First-principles data

*CHNH → *CNH + *H on the N/Ti-terminated TiN(100) facet | rev-vdW-DF2 | length of the breaking C-H bond in the transition state 1.83 Å | magnitude of the imaginary frequency at the transition state in the rigid-slab approximation 606 cm-1 | Q_ads^TS (Bader, net) -0.65 e | zero-point vibrational energy correction to the forward reaction barrier -0.14 eV